methylated a-SiO₂ (SiOCH model) with 2.8 Si-CH₃ and 1.4 OH per nm², full inhibitor layer of hexamethyldisilazane (bound by SiMe3(NHSiMe3) + H* → SiC3H9* + SiC3H11N), 1.45 nm² surface unit cell, packing density 0.7 molecules/nm² by r2SCAN+rVV10 (remark: another form might fill its gaps; one patch of a glass that a learned potential made; the slab may have a lower form) -> average length of the Si–O bonds anchoring the molecules to the surface 1.66 Å, mean Bader charge of the largest adsorbed fragment of a molecule 0.87 e, dipole moment change per cell with respect to the uninhibited surface (positive end outward = positive) 0.18 e Å